Relaxed structures from a DFT study of the ligand transfer F* + HI → I* + HF, which hands I to a top Al atom (originally bonded to 5 F) on α-AlF3(01-12) at its fivefold site

They can include metastable forms and reference structures, such as a clean host or a free molecule. Learned potentials proposed many of the starting structures, and made any amorphous part.

A slab (Al48F144HI), relaxed in r2SCAN+rVV10 with the first 56 atoms held:
194
Lattice="13.872 0 0 0.5614 13.8607 0 0 0 25" pbc="T T F"
F 6.68 0.451 6
F 13.616 0.451 6.001
F 3.353 3.916 6
F 10.285 3.914 6.001
F 6.958 7.379 6.001
F 13.898 7.383 6
F 3.633 10.847 6
F 10.57 10.849 6.001
F 1.965 0.369 7.363
F 8.901 0.369 7.363
F 3.991 1.794 7.396
F 10.927 1.794 7.397
F 5.574 3.834 7.363
F 12.509 3.834 7.362
F 0.663 5.26 7.395
F 7.6 5.259 7.396
F 2.246 7.3 7.363
F 9.181 7.299 7.362
F 4.272 8.725 7.396
F 11.207 8.725 7.395
F 5.854 10.765 7.363
F 12.791 10.765 7.363
F 0.944 12.19 7.396
F 7.88 12.19 7.396
Al 0.153 0.141 7.579
Al 7.089 0.141 7.579
Al 3.762 3.606 7.579
Al 10.697 3.606 7.58
Al 0.434 7.072 7.579
Al 7.37 7.071 7.579
Al 4.042 10.536 7.579
Al 10.978 10.537 7.579
Al 3.605 0.18 7.966
Al 10.541 0.18 7.967
Al 0.277 3.646 7.966
Al 7.214 3.645 7.967
Al 3.886 7.111 7.966
Al 10.822 7.111 7.965
Al 0.559 10.576 7.966
Al 7.494 10.576 7.966
F 6.93 1.913 8.076
F 13.866 1.913 8.076
F 2.002 3.298 8.083
F 8.938 3.297 8.086
F 3.603 5.378 8.076
F 10.539 5.378 8.075
F 5.611 6.763 8.085
F 12.546 6.763 8.082
F 7.211 8.843 8.075
F 14.147 8.843 8.077
F 2.283 10.227 8.084
F 9.219 10.228 8.083
F 3.883 12.308 8.076
F 10.819 12.308 8.077
F 5.891 13.693 8.084
F 12.827 13.693 8.084
F 4.137 3.342 9.424
F 11.079 3.337 9.423
F 0.81 6.805 9.424
F 7.748 6.803 9.419
F 4.419 10.27 9.422
F 11.359 10.264 9.421
F 1.097 13.733 9.418
F 8.015 13.752 9.457
F 3.31 0.607 9.618
F 10.228 0.611 9.611
F 6.901 4.055 9.618
F 13.835 4.071 9.615
F 3.57 7.534 9.615
F 10.51 7.534 9.615
F 7.183 10.995 9.615
F 14.116 11 9.616
F 5.468 0.603 10.942
F 12.398 0.599 10.862
F 0.667 2.018 10.88
F 7.606 2.01 10.934
F 2.125 4.067 10.877
F 9.068 4.058 10.873
F 4.271 5.483 10.882
F 11.211 5.478 10.882
F 5.734 7.53 10.875
F 12.672 7.527 10.878
F 0.946 8.947 10.885
F 7.885 8.94 10.871
F 2.409 10.994 10.878
F 9.35 10.987 10.877
F 4.557 12.412 10.88
F 11.506 12.407 10.869
Al 0.276 0.278 11.132
Al 3.879 3.743 11.142
Al 10.816 3.738 11.138
Al 0.552 7.207 11.141
Al 7.487 7.206 11.135
Al 4.164 10.673 11.139
Al 11.099 10.67 11.136
Al 7.219 0.269 11.214
Al 10.686 0.275 11.331
Al 10.958 7.208 11.349
Al 3.747 0.282 11.356
Al 0.415 3.747 11.35
Al 7.35 3.744 11.353
Al 4.022 7.212 11.351
Al 0.697 10.677 11.35
Al 7.634 10.667 11.352
F 3.485 2.047 11.613
F 10.44 2.036 11.618
F 5.593 3.428 11.616
F 12.535 3.42 11.61
F 7.098 5.511 11.599
F 14.036 5.509 11.617
F 2.267 6.888 11.612
F 9.206 6.885 11.609
F 3.77 8.974 11.611
F 10.714 8.972 11.618
F 5.878 10.343 11.609
F 12.816 10.351 11.613
F 7.386 12.419 11.625
F 14.317 12.441 11.613
F 2.548 13.817 11.602
F 9.515 13.794 11.614
F 13.83 0.745 12.87
F 3.56 4.212 12.876
F 10.515 4.198 12.877
F 7.178 7.666 12.872
F 14.115 7.672 12.88
F 3.851 11.134 12.874
F 10.798 11.146 12.874
F 6.987 0.675 12.968
F 4.104 0.004 13.068
F 0.8 3.474 13.073
F 7.752 3.52 13.063
F 4.407 6.939 13.07
F 11.353 6.93 13.067
F 1.079 10.406 13.073
F 8.028 10.361 13.063
F 11.671 13.858 13.051
F 9.121 0.647 14.432
F 2.12 0.651 14.4
F 11.213 2.133 14.427
F 4.261 2.156 14.415
F 5.714 4.137 14.405
F 12.656 4.092 14.42
F 0.928 5.611 14.423
F 7.879 5.619 14.432
F 2.391 7.567 14.42
F 9.337 7.569 14.399
F 4.541 9.074 14.408
F 11.493 9.07 14.394
F 6.005 11.025 14.412
F 12.942 11.034 14.433
F 1.223 12.544 14.402
F 8.178 12.491 14.359
Al 0.394 0.419 14.51
Al 3.978 3.888 14.524
Al 10.915 3.889 14.529
Al 0.651 7.35 14.53
Al 7.59 7.351 14.522
Al 4.265 10.813 14.524
Al 11.202 10.801 14.518
Al 7.344 0.366 14.709
Al 10.848 0.384 14.849
Al 3.883 0.398 14.905
Al 0.553 3.863 14.916
Al 7.475 3.869 14.897
Al 4.16 7.331 14.913
Al 11.094 7.331 14.903
Al 0.843 10.795 14.914
Al 7.776 10.793 14.899
F 7.158 2.105 15.049
F 5.637 0.062 15.053
F 12.625 0.084 15.086
F 0.24 2.055 15.131
F 2.347 3.562 15.101
F 9.292 3.56 15.089
F 3.84 5.534 15.133
F 10.792 5.532 15.132
F 5.959 7.027 15.093
F 12.895 7.026 15.1
F 0.522 8.998 15.137
F 7.471 8.989 15.13
F 2.634 10.479 15.094
F 9.589 10.48 15.105
F 4.112 12.453 15.127
F 11.082 12.467 15.125
F 7.688 0.093 16.511
F 3.569 0.815 16.484
F 0.243 4.267 16.498
F 7.199 4.264 16.49
F 3.867 7.754 16.493
F 10.796 7.756 16.481
F 0.559 11.239 16.49
F 7.483 11.186 16.486
H 8.57 0.41 16.923
I 10.516 0.999 17.403

A slab (Al48F143I), relaxed in r2SCAN+rVV10 with the first 56 atoms held:
192
Lattice="13.872 0 0 0.5614 13.8607 0 0 0 25" pbc="T T F"
F 6.68 0.451 6
F 13.616 0.451 6.001
F 3.353 3.916 6
F 10.285 3.914 6.001
F 6.958 7.379 6.001
F 13.898 7.383 6
F 3.633 10.847 6
F 10.57 10.849 6.001
F 1.965 0.369 7.363
F 8.901 0.369 7.363
F 3.991 1.794 7.396
F 10.927 1.794 7.397
F 5.574 3.834 7.363
F 12.509 3.834 7.362
F 0.663 5.26 7.395
F 7.6 5.259 7.396
F 2.246 7.3 7.363
F 9.181 7.299 7.362
F 4.272 8.725 7.396
F 11.207 8.725 7.395
F 5.854 10.765 7.363
F 12.791 10.765 7.363
F 0.944 12.19 7.396
F 7.88 12.19 7.396
Al 0.153 0.141 7.579
Al 7.089 0.141 7.579
Al 3.762 3.606 7.579
Al 10.697 3.606 7.58
Al 0.434 7.072 7.579
Al 7.37 7.071 7.579
Al 4.042 10.536 7.579
Al 10.978 10.537 7.579
Al 3.605 0.18 7.966
Al 10.541 0.18 7.967
Al 0.277 3.646 7.966
Al 7.214 3.645 7.967
Al 3.886 7.111 7.966
Al 10.822 7.111 7.965
Al 0.559 10.576 7.966
Al 7.494 10.576 7.966
F 6.93 1.913 8.076
F 13.866 1.913 8.076
F 2.002 3.298 8.083
F 8.938 3.297 8.086
F 3.603 5.378 8.076
F 10.539 5.378 8.075
F 5.611 6.763 8.085
F 12.546 6.763 8.082
F 7.211 8.843 8.075
F 14.147 8.843 8.077
F 2.283 10.227 8.084
F 9.219 10.228 8.083
F 3.883 12.308 8.076
F 10.819 12.308 8.077
F 5.891 13.693 8.084
F 12.827 13.693 8.084
F 4.138 3.34 9.424
F 11.075 3.34 9.426
F 0.811 6.805 9.425
F 7.748 6.806 9.424
F 4.421 10.27 9.424
F 11.357 10.267 9.423
F 1.094 13.734 9.423
F 8.028 13.735 9.425
F 3.295 0.603 9.616
F 10.229 0.604 9.615
F 6.903 4.068 9.616
F 13.84 4.067 9.616
F 3.574 7.534 9.616
F 10.512 7.532 9.616
F 7.184 10.997 9.616
F 14.12 10.998 9.617
F 5.459 0.597 10.881
F 12.396 0.596 10.876
F 0.671 2.014 10.883
F 7.604 2.014 10.885
F 2.13 4.061 10.883
F 9.067 4.061 10.886
F 4.276 5.48 10.884
F 11.213 5.479 10.882
F 5.739 7.528 10.879
F 12.675 7.526 10.882
F 0.949 8.945 10.887
F 7.886 8.946 10.884
F 2.412 10.992 10.881
F 9.348 10.992 10.88
F 4.559 12.41 10.883
F 11.494 12.408 10.877
Al 0.275 0.275 11.14
Al 7.21 0.275 11.144
Al 3.881 3.741 11.142
Al 10.819 3.74 11.146
Al 0.554 7.205 11.143
Al 7.49 7.206 11.142
Al 4.164 10.671 11.142
Al 11.099 10.669 11.14
Al 10.682 0.276 11.348
Al 3.746 0.278 11.352
Al 0.417 3.742 11.355
Al 7.352 3.744 11.351
Al 4.026 7.209 11.353
Al 10.961 7.207 11.353
Al 0.699 10.675 11.354
Al 7.635 10.674 11.354
F 3.494 2.041 11.615
F 10.432 2.039 11.615
F 5.598 3.42 11.609
F 12.537 3.417 11.61
F 7.102 5.508 11.613
F 14.039 5.506 11.616
F 2.272 6.885 11.612
F 9.207 6.885 11.611
F 3.776 8.973 11.615
F 10.712 8.971 11.614
F 5.881 10.35 11.614
F 12.817 10.351 11.613
F 7.384 12.437 11.615
F 14.321 12.438 11.615
F 2.554 13.814 11.611
F 9.49 13.813 11.608
F 6.906 0.732 12.884
F 13.841 0.741 12.877
F 3.576 4.204 12.879
F 10.527 4.208 12.883
F 7.183 7.673 12.878
F 14.122 7.666 12.881
F 3.857 11.135 12.879
F 10.795 11.133 12.877
F 4.14 0.004 13.069
F 0.801 3.469 13.076
F 7.734 3.47 13.067
F 4.415 6.938 13.072
F 11.35 6.935 13.072
F 1.086 10.404 13.074
F 8.028 10.407 13.073
F 11.638 13.849 13.061
F 2.125 0.628 14.405
F 9.066 0.628 14.379
F 4.268 2.141 14.409
F 11.193 2.126 14.356
F 5.725 4.094 14.418
F 12.664 4.074 14.442
F 0.932 5.602 14.419
F 7.865 5.608 14.401
F 2.399 7.555 14.424
F 9.335 7.554 14.42
F 4.547 9.072 14.411
F 11.482 9.067 14.412
F 6.012 11.027 14.42
F 12.944 11.022 14.431
F 1.22 12.536 14.414
F 8.163 12.538 14.427
Al 0.384 0.412 14.524
Al 7.317 0.413 14.538
Al 3.984 3.878 14.529
Al 10.921 3.87 14.54
Al 0.657 7.34 14.532
Al 7.592 7.343 14.527
Al 4.269 10.809 14.529
Al 11.203 10.802 14.526
Al 3.887 0.396 14.912
Al 10.819 0.399 14.899
Al 0.558 3.854 14.926
Al 7.488 3.863 14.91
Al 4.164 7.326 14.917
Al 11.099 7.32 14.918
Al 0.841 10.789 14.92
Al 7.775 10.79 14.92
F 5.686 0.092 15.102
F 12.615 0.088 15.077
F 0.257 2.049 15.142
F 7.192 2.06 15.127
F 2.358 3.552 15.098
F 9.283 3.566 15.069
F 3.86 5.524 15.131
F 10.8 5.521 15.135
F 5.964 7.023 15.101
F 12.9 7.021 15.1
F 0.534 8.989 15.133
F 7.47 8.99 15.128
F 2.64 10.484 15.098
F 9.578 10.487 15.103
F 4.142 12.456 15.13
F 11.075 12.461 15.119
F 3.583 0.818 16.489
F 0.277 4.273 16.507
F 7.201 4.288 16.49
F 10.804 7.744 16.495
F 3.877 7.753 16.496
F 0.557 11.218 16.498
F 7.478 11.201 16.5
I 10.386 1.084 17.319
